First-principles data

We ran SCAN+rVV10 on the (110) AsBaBiCaCd surface (Cmc21, no. 36) (8.9 Å thick) and found that its calculated smallest direct gap is 0.853 eV.
We ran HSE06 hybrid DFT on the (010) Br2H2O2PbSr surface (Cm, no. 8) (6.0 Å thick) and found that its calculated smallest direct gap is 4.288 eV.
When MgNbRuAl (F-43m) is calculated with HSE06 hybrid DFT, the calculated smallest direct gap is 1.674 eV.
When a sheet of SiTe (Cmc21) (2 layers) is calculated with r2SCAN+D4, the calculated smallest direct gap is 0.760 eV.